Si(111) covered by 1 ML H (one per top Si atom), etch step (*Si)3SiH + H2O2(g) → (*Si)2SiH(OH) + *Si(OH) (H2O2 breaking the Si-Si back bond), 1.15 nm² supercell
functional: r²SCAN+rVV10
remark: not checked against measurements
adsorption energy before reaction (negative if bound): -0.20 eV
reaction energy (from the separated reactants to the product): -3.51 eV

α-cristobalite SiO2(101) terminated by 4.9 non-geminal single silanol groups per nm², reaction O-SiMe3* + Sn(NMe2)4 → O-Sn(NMe2)3* + SiMe3(NMe2) (inhibitor's displacement; following O-H* + SiMe3(NMe2) → O-SiMe3* + HNMe2; the grafted Si is bonded to one O of the surface), 1.63 nm² supercell
functional: r²SCAN+rVV10
remark: not checked against measurements
adsorption energy before reaction (negative if bound): -1.32 eV
reaction energy (from the separated reactants to the separated products): -0.41 eV
reaction energy (from the separated reactants to the separated products, at the best site found): -0.49 eV
reaction energy (from the separated reactants to the adsorbed products, before desorption): -0.27 eV